First-principles data

Pt2CrV [P4/mmm, #123], 1/1 superlattice
functional: optB86b-vdW
V/N: 13.7 Å3/atom

CuIrRuNb [Pmmm, #47]
functional: LDA
N(E) within ~0.4 eV of EF: 0.771 states/eV per atom